AM05 predicts that Pt2Ge3Se5 in R-3m (remark: doubtful) has a density of states within about 0.2 eV of the Fermi energy of 0.451 states/eV per atom. r²SCAN+D3(BJ) predicts that C8O4Se2 in Pca21 (on the lattice of C8O4S2) has a ⟨dNN⟩ of 1.345 Å and a Se-site bond length averaged over the 2 nearest neighbours of 1.863 Å. r²SCAN+D3(BJ) predicts that CBrN in I4mm (remark: doubtful) has a hole effective mass mh* harmonically averaged over directions of 1.574 mₑ. DFT-PBEsol predicts that Nb3WCo8Al4 in Pm-3m has an E_form of -0.39 eV per atom. vdW-DF-C09 predicts that ordered Ge0.5Sn0.5Te0.25S0.25Se0.5 in Cm (under an applied pressure of 2 GPa) has a computed VBM–CBM gap of 0.30 eV. GW (G0W0@LDA) gives NaMgSb in P4/nmm (+2% uniaxial strain along [110]) a computed minimum direct energy gap of 1.755 eV. DFT-PBEsol predicts that Ta2NbMo3 in I4/mmm ((001) in-plane biaxial strain of -2.25%) has a computed VBM–CBM gap of 0.00 eV. DFT-HSE06 predicts that ordered Al0.625Ga0.375P0.75Sb0.25 in Cm (at the lattice parameters of Al5Ga3As6Sb2) has a computed VBM–CBM gap of 0.95 eV.